compound  space group  functional  electron effective mass [m_e]
Li2SnGeS4  Cm, monoclinic  PBEsol  0.39